Computed values

At the DFT-HSE06 level, Si substituting for Al (site 2 of 3) in InGaAl3N5 (Cm) (1 in 9) (remark: doubtful: it includes the strain energy of another functional's geometry) shows a ΔE_sub of 2.16 eV.